tetragonal CuPdBaSi2 (I-4m2) was studied in DFT-r2SCAN, where its colour CIELAB (L*) equals 70, its colour CIELAB (a*) equals 15, its colour CIELAB (b*) equals 6 and its colour CIELAB (C*) equals 16.
Within DFT-r2SCAN, rhombohedral CuRu4V3 (R-3m) is found to have an absorption of a small sphere in water (400 to 700 nm) of 6.4 μm²/μm³ and an absorption of a small sphere in water (700 to 1350 nm) of 2.0 μm²/μm³.